First-principles data

Ta2CoSi2 (space group P4/mbm) by optB88-vdW → density of states within about 0.2 eV of the Fermi level 0.821 states/eV per atom
LaAu₂CdGa₂ (space group P3̄m1), +3% strain applied along the [0001] axis by DFT (PBEsol) → density of states within about 0.2 eV of the Fermi level 0.495 states/eV per atom, uniaxial stress, positive in tension 1.854 GPa
PdAu₂F₅ (space group C2/m), +2% strain applied along the [100] axis by OFR2 (remark: doubtful) → density of states within about 0.2 eV of the Fermi level 0.347 states/eV per atom
TaCo6Cu (space group P4/mmm) by rMS-RPBEl → density of states within about 0.2 eV of the Fermi level 0.650 states/eV per atom, spin polarisation near the Fermi level -84.50 %, largest spin moment on one atom 1.750 μB
Ir₃Pt₂Al₅ (space group P4/mmm), (001) biaxial strain, ε = -2% by vdW-DF-C09 → density of states within about 0.2 eV of the Fermi level 0.246 states/eV per atom
CoNi₃ (space group P6̄m2), (0001) biaxial strain, ε = +0.5% by DFT (PBEsol) (remark: doubtful: the average over energy may be far from the value at the Fermi level itself, and can even change the other way) → density of states within about 0.2 eV of the Fermi level 1.414 states/eV per atom
NbRu₂Al₃ (space group P4/mmm), shear strain of +3.38% between the [001] and [100] directions by TPSS → density of states within about 0.2 eV of the Fermi level 0.704 states/eV per atom
Co₂NiPd (space group P2₁/m), at the lattice parameters of Co₂NiCu by BEEF-vdW → density of states within about 0.2 eV of the Fermi level 1.014 states/eV per atom, spin polarisation near the Fermi level -73.77 %, largest spin moment on one atom 1.678 μB